According to DFT-LDA, WCu4 [No. 87] has a mean density of states in a window of roughly ±0.2 eV centred on EF of 0.699 states/eV per atom.

At the HSE level, AlAsO4 (aluminium arsenate) [No. 4] shows a calculated lowest direct bandgap of 6.330 eV.

At the r²SCAN+SOC level, LaSc2AlN4 [No. 47] (at the lattice parameters of YSc2AlN4) shows a calculated energy gap of 0.0 eV.

According to PBEsol+DMFT, MnZnS2 [P-4m2] has a calculated energy gap of 1.7 eV.

At the r²SCAN level, CaLaPdZn2 [No. 44] ((100) biaxial strain, ε = -1.2%) shows an a-axis lattice constant of 4.783 Å, a lattice parameter b of 4.952 Å, a cell parameter along the c axis of 9.329 Å, a mass per unit volume of 6.255 g/cc, a mean nearest-neighbour (NN) spacing of 2.740 Å and a shortest La–X distance (X in the first shell) of 3.005 Å.

At the GGA-PBEsol level, Y3SbTe2 [No. 164] shows an electrical resistivity at 300 K of 31 uOhm cm.

At the HSE06+D3 level, H (hydrogen) [No. 194] (under 1 GPa pressure) (remark: doubtful: two programs disagree under rVV10) shows an a-axis lattice constant of 2.910 Å, a cell parameter along the c axis of 4.645 Å and a relative change in volume ΔV/V0 of -20.36 %.

According to TPSS, PbO (lead monoxide) [No. 44] ((001) biaxial strain, ε = +1.6%) has an elastic strain energy of 2.232 meV per atom and a mean in-plane stress σ∥ (positive = tensile) of 1.082 GPa.

At the GGA-PBEsol level, CaPbZr2O6 [No. 44] (remark: doubtful: two programs disagree under PBEsol) shows a ΔEf of -2.9 eV atom⁻¹.

According to r²SCAN, Be2TeO [No. 8] has a me* of 0.84 m_e.

At the PET-OMat-S (machine-learned potential) level, ScGaAlN3 [I4mm] shows a ΔEf of -1.0 eV atom⁻¹.

At the GGA-PBEsol level, KLiCdO2 [C2/m] (remark: without LO-TO splitting) shows a highest optical phonon frequency at Γ of 508 cm-1.